Simulation summary

r2SCAN predicts that an atomically thin sheet of NbTaS4 (remark: doubtful: the cell and its end members may not have kept one structure) has an alloy formation energy referenced to the corresponding TaS2 and NbS2 sheets of -4.499 meV atom⁻¹.